Simulation summary

formula  space group  functional  N(E) within ~0.4 eV of EF [states/eV per atom]
TiPd5Sb  P4/mmm  DFT-HSE06  0.379